First-principles data

Q: What does GGA-PBE give for the (0 1 0) TiHfSi2 surface in P21/m (5.6-Å-thick slab)?
A: The surface energy γ is 1.82 J/m2.

Q: What does r2SCAN meta-GGA give for Zn substituting for B in w-BN in P63mc (1 in 24) (remark: doubtful: the moment doesn't fit the electron count, so bands are partly filled on this k-mesh)?
A: The total magnetic moment per cell is 0.778 μ_B and the largest single-site spin moment (m_max) is 0.075 μ_B.